DFT results

With GGA-PBEsol, we obtain for CaF₆Sr₂ in Immm (+1.2% (001) biaxial strain) a maximum first-shell F–neighbour separation r_max of 3.031 angstrom and a strain perpendicular to the (001) plane of -1.009 %. Calculations on Cu₂F₅Li in Cmcm with GGA-PBEsol yield a maximum first-shell F–neighbour separation r_max of 2.118 angstrom. With PBE+D3(BJ), we obtain for F₃OV in Pnc2 (-0.75% (100) biaxial strain) a maximum first-shell F–neighbour separation r_max of 1.913 angstrom and a strain perpendicular to the (100) plane of 0.117 %. With GGA-PBE, we obtain for Co₃F₈Zn in P2/m (+3% axial strain in the [010] direction) a maximum first-shell F–neighbour separation r_max of 2.114 angstrom and an average Poisson strain of -1.169 %. With GGA-PBEsol, we obtain for CdF₄Zn in Cmmm (at 9 GPa) a maximum first-shell F–neighbour separation r_max of 2.177 angstrom and a volume change of -7.334 %. Calculations on F₂Ga₂HfP₄Zr in Imm2 (at 2 GPa) with GGA-PBEsol yield a maximum first-shell F–neighbour separation r_max of 2.185 angstrom and a volume change of -2.263 %. With r²SCAN, we obtain for SbFeO2F2 in C2/c (-1% biaxial strain in the (100) plane) a maximum first-shell F–neighbour separation r_max of 1.978 angstrom and a strain perpendicular to the (100) plane of 0.310 %. Calculations on monoclinic CuF₂ (-1.5% axial strain in the [001] direction) with GGA-PBE (remark: not the ground state) yield a maximum first-shell F–neighbour separation r_max of 1.952 angstrom. With GGA-PBEsol, we obtain for Br₂Cd₃Cl₂F₂ in Fmmm (-1% axial strain in the [010] direction) a maximum first-shell F–neighbour separation r_max of 2.118 angstrom and an average Poisson strain of 0.257 %. Calculations on Ag₅F₃I₂ in Immm (at 4.5 GPa) with PBE+D3(BJ) yield a maximum first-shell F–neighbour separation r_max of 2.633 angstrom and a volume change of -6.880 %.